{"formula": "KNaSeS", "sg": "P3m1, No. 156", "xc": "PBEsol", "lowest zone-center optical phonon frequency (negative if imaginary) [cm⁻¹]": 37.96, "mean electronic dielectric constant ε_∞": 4.806, "long-wavelength refractive index n_∞ averaged over polarisation directions": 2.192}